CsIO3 in Pmn21, N substituting for O (5-fold site), 1 in 18; GGA-PBEsol (remark: doubtful: it relaxed to a cell whose proportions differ from the given one's by over 8%); total spin moment per cell 1 μ_B; largest local magnetic moment (spin contribution) 0.647 μ_B
WAu4 in I4/m; MACE-MPA-0 (machine-learned potential); formation energy 0.38 eV atom⁻¹
tetragonal Y$_{2}$Sb in I4/mmm; r²SCAN; density of states within about 0.2 eV of the Fermi energy 1.121 states/eV per atom
HHgOF in P212121, Sb substituting for Hg, 1 in 8; SCAN+rVV10 (remark: doubtful: it includes the strain energy of another functional's geometry); substitution energy -1.59 eV
PtBaK2O4 in I-4m2, #119, Bi_Pt, 1/4 substitution; PET-OMAD-S (machine-learned potential); substitution energy -0.11 eV
cubic Mo$_{3}$Rh in Pm$\bar{3}$n; optB88-vdW; density of states within about 0.4 eV of the Fermi energy 1.192 states/eV per atom
rhombohedral Hf$_{2}$CSn in R$\bar{3}$m, Zr at the Hf position, 1 of 14 replaced; GGA-PBEsol; density of states within about 0.4 eV of the Fermi energy 0.456 states/eV per atom
Cu3AgCd2Si2Te8 in C2; GGA-PBEsol; direction-averaged hole mass m$_{h}$ (harmonic mean) 0.117 mₑ; Cu$_{2}$CdSiTe$_{4}$–Ag$_{2}$CdSiTe$_{4}$ mixing energy (I$\bar{4}$2m endmembers as reference) 2.432 meV per atom
monoclinic Ti$_{4}$CoNiAl$_{5}$ in Pm; HSEsol; calculated band gap 0.00 eV
tetragonal W$_{2}$MnB$_{2}$ in P4/mbm, neutral H interstitial, 30-atom host supercell, chemical potentials taken from the elemental phases; HSE (remark: not the ground state; doubtful: it includes the strain energy of another functional's geometry); defect formation energy 1.12 eV
tetragonal Ta$_{2}$MoSi$_{2}$ in P4/mbm, Ge at the Si position, 1 of 12 replaced; GGA-PBEsol; substitution energy 0.75 eV
cubic Sr$_{6}$HfO$_{8}$ in Fm$\bar{3}$m; GGA-PBEsol; lattice parameter along the a axis 10.06 Å
monoclinic EuI$_{2}$; HSE; calculated widest band gap in the vicinity of the Fermi level 3.093 eV; calculated HOMO-LUMO energy gap ΔE$_{HL}$ 3.093 eV; largest local magnetic moment (spin contribution) 6.739 μ_B
hexagonal MnCoGe in P$\bar{6}$2m, (10$\bar{1}$0) facet, slab thickness = 21.0 Å; HSE; net magnetic moment μ 1.59 μB/atom
Mn3Ga2Al in Cmmm, (010) surface, 11.4 Å film; LDA; net magnetic moment μ 1.35 μB/atom
triclinic Pd$_{13}$Si$_{2}$ in P$\bar{1}$, Bi at the Si position, 1 of 4 replaced; SevenNet-0 (machine-learned potential); substitution energy 1.60 eV
cubic MgRh$_{2}$Al in Fm$\bar{3}$m; r²SCAN; lattice parameter along the a axis 6.043 Å; ρ 7.740 g/cm3; mean nearest-neighbour (NN) spacing 2.617 Å; mean Al–neighbor distance (8 nearest neighbors) 2.617 Å
Cu2Sb-type MnAlGe in P4/nmm, Ni substituting for Al, 1 in 8; r²SCAN; substitution energy 0.52 eV
orthorhombic BeCdSe$_{2}$ in Pna2$_{1}$, Bi at the Se position (site 1 of 2), 1 of 16 replaced; MS-PBEl; total spin moment per cell 0.999 μ_B; largest local magnetic moment (spin contribution) 0.279 μ_B
Fe2Co5Ni3 in P3m1; AM05 (remark: doubtful: it includes the strain energy of another functional's geometry); formation energy 0.03 eV atom⁻¹
cubic ThPdPb in F$\bar{4}$3m; HSE; calculated widest band gap in the vicinity of the Fermi level 0.444 eV; calculated HOMO-LUMO energy gap ΔE$_{HL}$ 0.444 eV
high cristobalite (SiO$_{2}$); LAK; calculated band gap 5.57 eV [measured: SiO2 (hexagonal, P3121): band gap 8.9 eV (direct)]
monoclinic MnNi$_{2}$S$_{6}$ in C2/m; r²SCAN; net magnetic moment μ 0.33 μB/atom
monoclinic IrPd$_{3}$Ni$_{4}$Si$_{8}$ in Cm, neutral Pd vacancy (next to 2 Ni, 2 Pd and 6 Si), supercell size: 32 atoms; PBEsol+DMFT; largest long-lived d-shell local moment in the paramagnetic state 0.043 μ_B; highest instantaneous on-site magnetic moment of the d electrons 0.979 μ_B
orthorhombic MgB$_{2}$C$_{2}$ in Pnnm, (001) facet, slab thickness = 9.7 Å; GGA-PBEsol; surface energy σ 2.71 J/m2
ScTaS4 in P2/m, sheet, 1 layer; vdW-DF; E$_{vac}$ − E$_{VBM}$ 6.24 eV
cubic Pt$_{7}$Cu in Fm$\bar{3}$m, Mg at the Cu position, 1 of 4 replaced; HISS; density of states within about 0.4 eV of the Fermi energy 0.746 states/eV per atom
rhombohedral Al$_{4}$Ti$_{3}$C$_{6}$ in R$\bar{3}$m, Zr at the Ti position (site 2 of 2), 1 of 12 replaced; HSE; density of states within about 0.4 eV of the Fermi energy 0.108 states/eV per atom
NbTi2Mo2S10 in Cm, neutral Ti vacancy (site 2 of 2), 30-atom cell, from the pure elements; rVV10 (remark: doubtful: the cell, or its vacuum, may be too small for this result); defect formation energy 5.26 eV
tetragonal Ag$_{2}$HgO$_{4}$ in I4$_{1}$/a, Cd at the Ag position, 1 of 8 replaced; OFR2 (remark: doubtful); calculated widest band gap in the vicinity of the Fermi level 0.499 eV
monoclinic ordered Hf$_{0.25}$Zr$_{0.5}$Ti$_{0.25}$N in C2/m, neutral N vacancy (next to 1 Hf, 2 Ti and 3 Zr), 32-atom host supercell, chemical potentials taken from the elemental phases; r²SCAN; defect formation energy 3.33 eV
tetragonal ordered ZnS$_{0.75}$Te$_{0.25}$ in P$\bar{4}$m2, neutral S vacancy (site 1 of 2), 32-atom host supercell, chemical potentials taken from the elemental phases; HSE (remark: doubtful: it includes the strain energy of another functional's geometry); defect formation energy 3.73 eV